Computed values

scalar-relativistic ωB97M-V gives an isolated pair of neutral Mg and Tc atoms (lowest electronic state found, relative to the separate atoms) (remark: not checked against measurements) an interaction energy (0.5 Å apart) of 1016.7 eV, an interaction energy (0.6 Å apart) of 565.1 eV, an interaction energy (0.7 Å apart) of 341.0 eV, an interaction energy (0.8 Å apart) of 218.2 eV, an interaction energy (0.9 Å apart) of 143.6 eV and an interaction energy (1 Å apart) of 94.66 eV.
scalar-relativistic PBE0 predicts that the Ni + Mo system (two neutral atoms in free space) (lowest electronic state found, relative to the separated-atom limit) (remark: not checked against measurements) has an interaction energy (1.2 Å apart) of 39.21 eV, an interaction energy (1.3 Å apart) of 23.42 eV, an interaction energy (1.4 Å apart) of 13.76 eV, an interaction energy (1.5 Å apart) of 7.867 eV, an interaction energy (1.6 Å apart) of 4.283 eV and an interaction energy (1.8 Å apart) of 0.849 eV.
scalar-relativistic PBE0 gives the V + Se system (two neutral atoms in free space) (lowest electronic state found, relative to the separated-atom limit) (remark: not checked against measurements) an interaction energy (0.6 Å apart) of 726.9 eV, an interaction energy (0.7 Å apart) of 441.8 eV, an interaction energy (0.8 Å apart) of 278.3 eV, an interaction energy (0.9 Å apart) of 175.8 eV, an interaction energy (1 Å apart) of 111.2 eV and an interaction energy (1.1 Å apart) of 70.21 eV.
scalar-relativistic PBE0 gives the Cl + Ti system (two neutral atoms in free space) (lowest electronic state found, relative to the separated-atom limit) (remark: not checked against measurements) an interaction energy (0.5 Å apart) of 820.8 eV, an interaction energy (0.6 Å apart) of 492.2 eV, an interaction energy (0.7 Å apart) of 310.5 eV, an interaction energy (0.8 Å apart) of 190.5 eV, an interaction energy (0.9 Å apart) of 115.9 eV and an interaction energy (1 Å apart) of 73.35 eV.
scalar-relativistic Hartree-Fock predicts that the N + Nb system (two neutral atoms in free space) (lowest electronic state found, relative to the separated-atom limit) (remark: not checked against measurements) has an interaction energy (1 Å apart) of 36.07 eV, an interaction energy (1.1 Å apart) of 19.15 eV, an interaction energy (1.2 Å apart) of 9.406 eV, an interaction energy (1.3 Å apart) of 3.833 eV, an interaction energy (1.4 Å apart) of 0.792 eV and an interaction energy (1.5 Å apart) of -0.654 eV.
scalar-relativistic ωB97M-V predicts that the As + Hg system (two neutral atoms in free space) (lowest electronic state found, relative to the separated-atom limit) (remark: not checked against measurements) has an interaction energy (0.8 Å apart) of 572.5 eV, an interaction energy (0.9 Å apart) of 354.4 eV, an interaction energy (1 Å apart) of 221.6 eV, an interaction energy (1.1 Å apart) of 138.9 eV, an interaction energy (1.2 Å apart) of 87.95 eV and an interaction energy (1.3 Å apart) of 56.28 eV.
scalar-relativistic LDA predicts that the S + Sc system (two neutral atoms in free space) (lowest electronic state found, relative to the separated-atom limit) (remark: not checked against measurements) has an interaction energy (1.6 Å apart) of -0.325 eV, an interaction energy (1.8 Å apart) of -4.717 eV and an interaction energy (2 Å apart) of -6.257 eV.
scalar-relativistic ωB97M-V predicts that an isolated pair of neutral Cl and Xe atoms (lowest electronic state found, relative to the separate atoms) (remark: not checked against measurements) has an interaction energy (2 Å apart) of 4.201 eV, an interaction energy (2.2 Å apart) of 1.784 eV, an interaction energy (2.4 Å apart) of 0.642 eV, an interaction energy (2.6 Å apart) of 0.149 eV and an interaction energy (2.8 Å apart) of -0.035 eV.
scalar-relativistic Hartree-Fock predicts that the Cl + W system (two neutral atoms in free space) (lowest electronic state found, relative to the separated-atom limit) (remark: not checked against measurements) has an interaction energy (0.7 Å apart) of 559.9 eV, an interaction energy (0.8 Å apart) of 344.8 eV and an interaction energy (0.9 Å apart) of 215.6 eV.
scalar-relativistic MP2 gives the Br + Re system (two neutral atoms in free space) (lowest electronic state found, relative to the separated-atom limit) (remark: not checked against measurements; lacks spin-orbit coupling, which matters here) an interaction energy (1.8 Å apart) of 3.032 eV and an interaction energy (2 Å apart) of -0.917 eV.
scalar-relativistic Hartree-Fock gives the In + I system (two neutral atoms in free space) (lowest electronic state found, relative to the separated-atom limit) (remark: not checked against measurements) an interaction energy (0.8 Å apart) of 755.6 eV, an interaction energy (0.9 Å apart) of 484.9 eV, an interaction energy (1 Å apart) of 307.9 eV, an interaction energy (1.1 Å apart) of 197.1 eV, an interaction energy (1.2 Å apart) of 128.3 eV and an interaction energy (1.3 Å apart) of 85.01 eV.
scalar-relativistic MP2 gives the C + Nb system (two neutral atoms in free space) (lowest electronic state found, relative to the separated-atom limit) (remark: not checked against measurements) an interaction energy (0.125 Å apart) of 11346.4 eV, an interaction energy (0.15 Å apart) of 8191.3 eV, an interaction energy (0.2 Å apart) of 4795.0 eV, an interaction energy (0.25 Å apart) of 3107.2 eV, an interaction energy (0.3 Å apart) of 2068.8 eV and an interaction energy (0.35 Å apart) of 1412.4 eV.
scalar-relativistic Hartree-Fock predicts that the He + Ne system (two neutral atoms in free space) (lowest electronic state found, relative to the separated-atom limit) (remark: the same calculation in r2SCAN missed its lab check on noble gases' repulsion below 80 eV) has an interaction energy (0.25 Å apart) of 328.4 eV, an interaction energy (0.3 Å apart) of 217.3 eV, an interaction energy (0.35 Å apart) of 150.2 eV, an interaction energy (0.4 Å apart) of 108.4 eV, an interaction energy (0.45 Å apart) of 81.62 eV and an interaction energy (0.5 Å apart) of 64.18 eV.
scalar-relativistic r²SCAN gives the K + Ga system (two neutral atoms in free space) (lowest electronic state found, relative to the separated-atom limit) (remark: not checked against measurements) an interaction energy (1.1 Å apart) of 64.01 eV, an interaction energy (1.2 Å apart) of 43.17 eV, an interaction energy (1.3 Å apart) of 29.32 eV, an interaction energy (1.4 Å apart) of 20.12 eV, an interaction energy (1.5 Å apart) of 13.99 eV and an interaction energy (1.6 Å apart) of 9.825 eV.
scalar-relativistic MP2 gives an isolated pair of neutral Ca and Zr atoms (lowest electronic state found, relative to the separate atoms) (remark: not checked against measurements; less sure, as one determinant describes the pair poorly) an interaction energy (2.2 Å apart) of 1.393 eV and an interaction energy (2.4 Å apart) of 0.859 eV.
scalar-relativistic Hartree-Fock gives the Be + Xe system (two neutral atoms in free space) (lowest electronic state found, relative to the separated-atom limit) (remark: not checked against measurements) an interaction energy (2.6 Å apart) of 1.040 eV, an interaction energy (2.8 Å apart) of 0.713 eV, an interaction energy (3 Å apart) of 0.481 eV, an interaction energy (3.25 Å apart) of 0.286 eV, an interaction energy (3.5 Å apart) of 0.166 eV and an interaction energy (3.75 Å apart) of 0.095 eV.
scalar-relativistic CCSD(T) predicts that an isolated pair of neutral Mg and Ir atoms (lowest electronic state found, relative to the separate atoms) (remark: not checked against measurements) has an interaction energy (0.8 Å apart) of 272.5 eV.
scalar-relativistic LDA gives the Re + Au system (two neutral atoms in free space) (lowest electronic state found, relative to the separated-atom limit) (remark: not checked against measurements) an interaction energy (1 Å apart) of 314.8 eV.
scalar-relativistic ωB97M-V gives the Co + Ru system (two neutral atoms in free space) (lowest electronic state found, relative to the separated-atom limit) (remark: not checked against measurements) an interaction energy (0.3 Å apart) of 7662.9 eV, an interaction energy (0.35 Å apart) of 5143.1 eV, an interaction energy (0.4 Å apart) of 3570.7 eV, an interaction energy (0.45 Å apart) of 2545.5 eV, an interaction energy (0.5 Å apart) of 1866.5 eV and an interaction energy (0.6 Å apart) of 1008.2 eV.
scalar-relativistic PBE0 gives an isolated pair of neutral Co and Nb atoms (lowest electronic state found, relative to the separate atoms) (remark: not checked against measurements) an interaction energy (2 Å apart) of -1.339 eV.
scalar-relativistic PBE0 predicts that the Al + Cl system (two neutral atoms in free space) (lowest electronic state found, relative to the separated-atom limit) (remark: not checked against measurements) has an interaction energy (0.125 Å apart) of 11137.1 eV, an interaction energy (0.15 Å apart) of 8157.4 eV, an interaction energy (0.2 Å apart) of 4736.6 eV, an interaction energy (0.25 Å apart) of 2976.7 eV, an interaction energy (0.3 Å apart) of 2005.4 eV and an interaction energy (0.35 Å apart) of 1437.0 eV.
scalar-relativistic MP2 predicts that the Ag + Sn system (two neutral atoms in free space) (lowest electronic state found, relative to the separated-atom limit) (remark: not checked against measurements) has an interaction energy (0.9 Å apart) of 414.1 eV, an interaction energy (1 Å apart) of 267.9 eV, an interaction energy (1.1 Å apart) of 175.5 eV, an interaction energy (1.2 Å apart) of 113.0 eV, an interaction energy (1.3 Å apart) of 71.76 eV and an interaction energy (1.4 Å apart) of 45.43 eV.
scalar-relativistic MP2 gives an isolated pair of neutral Rh and Ta atoms (lowest electronic state found, relative to the separate atoms) (remark: not checked against measurements) an interaction energy (1 Å apart) of 215.2 eV.
scalar-relativistic LDA predicts that the W + Tl system (two neutral atoms in free space) (lowest electronic state found, relative to the separated-atom limit) (remark: not checked against measurements) has an interaction energy (0.45 Å apart) of 7862.4 eV, an interaction energy (0.5 Å apart) of 5478.0 eV, an interaction energy (0.6 Å apart) of 2811.1 eV, an interaction energy (0.7 Å apart) of 1558.7 eV, an interaction energy (0.8 Å apart) of 902.9 eV and an interaction energy (0.9 Å apart) of 541.3 eV.